Simulation summary

α-quartz SiO2 in P3221, Ge on Si's site next to Mg on Si's site, charge -2; r2SCAN meta-GGA; Bader charge of O (one atom 0.9 Å from the defect's centre) -1.31 e; Bader charge of O (one atom 2.4 Å from the defect's centre, the lower in value of 2 sorts there) -1.60 e; Bader charge of O (one atom 2.4 Å from the defect's centre, the higher in value of 2 sorts there) -1.48 e; Bader charge of O (one atom 2.8 Å from the defect's centre, the lower in value of 2 sorts there) -1.60 e; Bader charge of O (one atom 2.8 Å from the defect's centre, the higher in value of 2 sorts there) -1.48 e; Bader charge of O (one atom 3.1 Å from the defect's centre, the lower in value of 2 sorts there) -1.59 e
a-HfO₂ (6.7 OH/nm²), O atom (bonded to H and C, and to Hf of the surface) of intact adsorbed iPrOH, coverage 0.84 × 10¹⁴ cm⁻²; r²SCAN on r²SCAN+rVV10 geometries (remark: one small patch, and a learned potential made the glass); Bader charge of O (ground state) -1.21 e; Bader charge of O (with the core hole, counting its charge) -0.75 e; adsorbate's gain of Bader electrons with the core hole (which overstates the charge transfer) 0.16
a-Al₂O₃ (7.2 OH/nm²), surface O atom (bonded to 3 Al; accepting an H bond from O; 2.9 Å below the adsorbate-free surface's top heavy atom) beside intact adsorbed thiophene, coverage 0.90 × 10¹⁴ cm⁻²; r²SCAN on r²SCAN+rVV10 geometries (remark: one small patch, and a learned potential made the glass; the surface is metastable, as it has a lower form; a bond of the surface opens); Bader charge of O (ground state) -1.62 e; Bader charge of O (with the core hole, counting its charge) -0.94 e